Calculations on Pd14AgGe [Amm2] with r2SCAN meta-GGA yield an average Bader volume per Pd atom of 15.2 Å^3, an average Bader volume per Ag atom of 14.5 Å^3 and an average Bader volume per Ge atom of 13.7 Å^3.
Calculations on Hf2TiNi4As4 [Pm] with r2SCAN meta-GGA yield an average Bader volume per Hf atom of 13.3 Å^3, an average Bader volume per Ti atom of 10.4 Å^3, an average Bader volume per Ni atom of 12.8 Å^3 and an average Bader volume per As atom of 20.3 Å^3.
With r2SCAN meta-GGA, we obtain for ZrPd15Sn4 [P4/mmm] an average Bader volume per Zr atom of 12.3 Å^3, an average Bader volume per Pd atom of 16.4 Å^3 and an average Bader volume per Sn atom of 15.6 Å^3.
With r2SCAN+rVV10, we obtain for SiH2S [Pmmn] an average Bader volume per Si atom of 6.1 Å^3, an average Bader volume per H atom of 11.6 Å^3 and an average Bader volume per S atom of 34.5 Å^3.
With r2SCAN+rVV10, we obtain for C8H4CuN4NiS4 [P42/mmc] an average Bader volume per Cu atom of 11.0 Å^3, an average Bader volume per Ni atom of 15.5 Å^3, an average Bader volume per C atom of 9.6 Å^3, an average Bader volume per N atom of 12.5 Å^3, an average Bader volume per H atom of 5.8 Å^3 and an average Bader volume per S atom of 26.8 Å^3.
With r2SCAN+U, we obtain for Sr2MnV2O8(OH) [P21] an average Bader volume per Sr atom of 16.8 Å^3, an average Bader volume per Mn atom of 7.8 Å^3, an average Bader volume per V atom of 7.3 Å^3, an average Bader volume per O atom of 14.6 Å^3 and an average Bader volume per H atom of 1.3 Å^3.
Calculations on Na2S2O7 [P-1] with r2SCAN meta-GGA yield an average Bader volume per Na atom of 8.7 Å^3, an average Bader volume per S atom of 3.7 Å^3 and an average Bader volume per O atom of 16.3 Å^3.
With r2SCAN+rVV10, we obtain for C14H13BrO4 [P-1] an average Bader volume per C atom of 9.6 Å^3, an average Bader volume per H atom of 6.1 Å^3, an average Bader volume per O atom of 15.3 Å^3 and an average Bader volume per Br atom of 34.7 Å^3.
With r2SCAN+rVV10, we obtain for GaPSe4 [C2221] an average Bader volume per Ga atom of 14.7 Å^3, an average Bader volume per P atom of 15.2 Å^3 and an average Bader volume per Se atom of 30.9 Å^3.
Calculations on RbTl2NbBr8 [P2/m] with r2SCAN+rVV10 yield an average Bader volume per Rb atom of 30.0 Å^3, an average Bader volume per Tl atom of 31.8 Å^3, an average Bader volume per Nb atom of 12.3 Å^3 and an average Bader volume per Br atom of 38.1 Å^3.
With r2SCAN meta-GGA, we obtain for Y2Ta3Ge4 [P21/c] an average Bader volume per Y atom of 15.0 Å^3, an average Bader volume per Ta atom of 17.3 Å^3 and an average Bader volume per Ge atom of 21.4 Å^3.
Calculations on ScZr2Zn [I4/mmm] with r2SCAN meta-GGA yield an average Bader volume per Sc atom of 12.7 Å^3, an average Bader volume per Zr atom of 24.1 Å^3 and an average Bader volume per Zn atom of 23.1 Å^3.
With r2SCAN+U, we obtain for Cs2NpI4Cl2 [C2/m] an average Bader volume per Cs atom of 41.7 Å^3, an average Bader volume per Np atom of 20.2 Å^3, an average Bader volume per I atom of 53.3 Å^3 and an average Bader volume per Cl atom of 36.4 Å^3.
Calculations on CuScSnTe2Se [Cmcm] with r2SCAN meta-GGA yield an average Bader volume per Cu atom of 14.6 Å^3, an average Bader volume per Sc atom of 11.5 Å^3, an average Bader volume per Sn atom of 24.2 Å^3, an average Bader volume per Te atom of 35.6 Å^3 and an average Bader volume per Se atom of 27.5 Å^3.
With r2SCAN meta-GGA, we obtain for Ba2Pt4SnAs3 [P-4m2] an average Bader volume per Ba atom of 23.9 Å^3, an average Bader volume per Pt atom of 23.3 Å^3, an average Bader volume per Sn atom of 19.4 Å^3 and an average Bader volume per As atom of 19.2 Å^3.
With r2SCAN+rVV10, we obtain for Cs8H3Br4Cl [R-3m] an average Bader volume per Cs atom of 41.9 Å^3, an average Bader volume per H atom of 23.9 Å^3, an average Bader volume per Br atom of 47.5 Å^3 and an average Bader volume per Cl atom of 37.6 Å^3.